| Crystal | Symmetry | System | Theory | Remark | Result |
|---|---|---|---|---|---|
| LiCuAl2O4 | R-3m | 2 + 2 superlattice | HSE | - | formation enthalpy -2.44 eV per atom |
| Cs2InP | #38 | - | PET-MAD-S 1.6 (machine-learned potential) | without LO-TO splitting | ω_max(Γ) 246 cm⁻¹ |
| ordered AlAs0.25Sb0.75 | #156 | - | vdW-DF-cx | - | calculated E_gap 0.33 eV |
| CuInGe | #216 | - | r²SCAN | - | formation enthalpy 0.22 eV per atom |
| Ta2WNb2 | I4mm | - | r2SCAN+SOC | - | mean atomic volume 17.5 Å^3/atom |
| Li5PO | #123 | - | r²SCAN | - | mass density 1.752 g/cm3; average distance from each atom to its closest neighbor 2.267 Å; cell parameter a 3.722 Å; c-axis length 5.587 Å; average O-site bond length (8 nearest neighbors) 2.173 Å |
| ordered CoGa0.5Al0.5 | #123 | - | BEEF-vdW | - | in-plane ρ0 × λ (⊥ c) 15.11 10⁻¹⁶ Ω m²; product of resistivity and electron mean free path along the c direction 18.26 10⁻¹⁶ Ω m² |
| ordered Rb0.25K0.5Na0.25Cl | #10 | - | PET-MAD-S 1.6 (machine-learned potential) | without LO-TO splitting | ω_max(Γ) 185 cm⁻¹ |